First-principles data

AcSAt (R-3m) | r²SCAN+rVV10 | depth of the monolayer conduction band minimum below the vacuum level: 3.20 eV | single-layer thickness (outermost atoms, center to center): 8.09 angstrom | layer strain upon isolation from the bulk: 0.0 % | interlayer d-spacing of the bulk: 11.38 angstrom | nearest atom-pair distance across the interlayer gap: 4.34 angstrom
magnetoplumbite-type Al12SrO19, (10-12) face, outermost layer O (out of AlO), subsurface half a plane of Al, AlO, O, 3 Al, Al2O8, O, 5 O, Sr, Al (out of AlO) and Al3O2, from the bulk band edges | DFT (r2SCAN) | electron affinity: 0.92 eV